Compound	Case	Theory	Remark	Result
Mg at the [1-10] Σ11 (113) symmetric tilt grain boundary in bcc Mo	areal solute density 1/0.99 nm⁻²	r²SCAN	not checked against measurements	free-surface segregation energy from a substitutional site in bulk Mo (negative if bound) (solute left where the cleavage finds it) -1.69 eV
Sn at the coincidence interface of Mo(110) with Ti(0001)	one solute atom per 1.05 nm², matched at 15:14 surface cells, rotated by 0.4°, Ti strained by 1.4% and -0.6%	r²SCAN	not checked against measurements; an idealized interface, with no sites tried inside the Ti; the partner has distorted; a lower, rearranged form isn't counted; the host has moments that may be an artifact	free-surface segregation energy from a substitutional site in bulk Mo (negative if bound) (solute on the Ti fracture surface) -1.63 eV
Ag at the coincidence interface of Mo(110) with bcc Ta(110)	one solute atom per 0.63 nm², matched at 9:8 surface cells, rotated by 19.5°, Ta strained by 1.1% and 1.1%	r²SCAN	not checked against measurements; an idealized interface, with no sites tried inside the Ta; an atom of the conductor has entered the other material	free-surface segregation energy from a substitutional site in bulk Mo (negative if bound) (solute on the Ta fracture surface) -3.40 eV
Hf segregant at the Al-terminated Mo(110)/α-Al₂O₃(0001) coincidence interface	solute coverage 1 atom per 0.77 nm², 11:4 coincidence cell, 7.1° rotation, Al₂O₃ strained 2.4% and -3.9%	r²SCAN	not checked against measurements; an idealized interface, with no sites tried inside the Al2O3; the cell's two interfaces act on each other across the thin layer	free-surface segregation energy from a substitutional site in bulk Mo (negative if bound) (solute on the Mo fracture surface) -0.80 eV